crystal  symmetry  case  functional  remark  result
Mn1 S1  -  (001)-cut slab, thickness t ≈ 12 Å  PBEsol  not the ground state  magnetic moment 2.1 Bohr magnetons per atom
rock-salt InN  Fm-3m  O substituting for N, 6.25% O  PBE  -  a-axis length 4.727 angstrom; average nearest-neighbor distance at the 6-coordinate dopant site 2.408 angstrom; ΔV/V (per-atom volumes) 1.209 %
Lu2Co5RuB4  Cmmm  -  MACE-MPA-0 (machine-learned potential)  -  formation energy per atom -0.5 eV atom⁻¹
Ag3 Zn1  No. 221  V$_{Ag}^{0}$ center, Ag-rich case, periodic cell with 32 atoms  PBEsol  -  formation energy E$_f$ 0.8 eV